Calculated properties

[PET-OMat-S (machine-learned potential)] Ni4SiGe3 [Pmn21, #31], +2% [001] uniaxial strain: E_strain = 1.565 meV per atom, applied uniaxial stress (σ > 0 for tension) = 1.894 GPa
[MACE-MPA-0 (machine-learned potential)] rock-salt YSe [Fm-3m], -2.4% biaxial strain in the (001) plane: E_strain = 19.26 meV per atom, direction-averaged in-plane stress σip (positive for tension) = -5.693 GPa
[PET-OMat-S (machine-learned potential)] InGa4AlN6 [Cm, #8], under biaxial strain of +1% in the (010) plane: E_strain = 2.675 meV per atom, direction-averaged in-plane stress σip (positive for tension) = 3.411 GPa
[MACE-MPA-0 (machine-learned potential)] RuRh2CoAl4 [P4mm], -2.25% biaxial strain in the (001) plane: E_strain = 15.81 meV per atom, direction-averaged in-plane stress σip (positive for tension) = -8.619 GPa
[PET-OMAD-S (machine-learned potential)] In4GaAlAs6 [P3m1, #156], under biaxial strain of +1.6% in the (0001) plane: E_strain = 4.784 meV per atom, direction-averaged in-plane stress σip (positive for tension) = 1.758 GPa
[GGA-PBEsol] Cd4SSe2Te [P3m1, #156], under biaxial strain of -1% in the (0001) plane: E_strain = 1.665 meV per atom, direction-averaged in-plane stress σip (positive for tension) = -0.794 GPa
[GGA-PBEsol] WMoTe4, two-dimensional crystal, uniaxial strain εyy = -0.75%, y in-plane and ⊥ shortest lattice vector: E_strain = 0.575 meV per atom, uniaxial stress (tension positive) = -0.701 N/m
[PET-OMat-S (machine-learned potential)] FeNi3B2 [Fmm2, #42], +3% [010] uniaxial strain, lateral dimensions fixed (remark: not the ground state): E_strain = 9.010 meV per atom, applied uniaxial stress (σ > 0 for tension) = 10.37 GPa